First-principles data

4H-SiC (P63mc), P on C's site next to interstitial O, 4H polytype, charge 0, spin 1/2, on the quasi-cubic site of C, about C1 symmetry; PBEsol on HSE06 geometries (remark: this charge is never the stable one; probably depends on the cell's size; sensitive to the k-mesh); summed spin population Σρ(C): 0.30 electrons; summed spin population Σρ(O): 0.02 electrons; summed spin population Σρ(P): 0.06 electrons; summed spin population Σρ(Si): 0.63 electrons
monoclinic hafnium oxide, complex of Nb incorporated on the Hf sublattice and C incorporated on the O sublattice, charge +2, spin 1/2, on the O site with 3 Hf at a mean 2.08 Å, about C1 symmetry; DD-PBE0 on HSE06 geometries; summed spin population Σρ(C): 0.64 electrons; summed spin population Σρ(Hf): 0.03 electrons; summed spin population Σρ(Nb): 0.08 electrons; summed spin population Σρ(O): 0.25 electrons
cubic C (carbon) (Fd-3m), substitutional In, charge 0, spin 1/2, about C3v symmetry; DD-PBE0 on HSE06 geometries; summed spin population Σρ(C): 0.92 electrons; summed spin population Σρ(In): 0.08 electrons
monoclinic gallium oxide, complex of an O vacancy and C incorporated on the O sublattice, charge -1, spin 1/2, on the O site with 3 Ga at a mean 1.91 Å and the O site with 4 Ga at a mean 2.01 Å, about Cs symmetry; DFT-HSE06 (remark: this charge is never the stable one); summed spin population Σρ(C): 0.05 electrons; summed spin population Σρ(Ga): 0.63 electrons; summed spin population Σρ(O): 0.32 electrons
beta-silicon nitride (P6_3/m), complex of Ti incorporated on the Si sublattice and C incorporated on the Si sublattice, charge -1, spin 1/2, about Cs symmetry; r2SCAN on HSE06 geometries; summed spin population Σρ(C): 0.01 electrons; summed spin population Σρ(N): 0.09 electrons; summed spin population Σρ(Si): 0.06 electrons; summed spin population Σρ(Ti): 0.84 electrons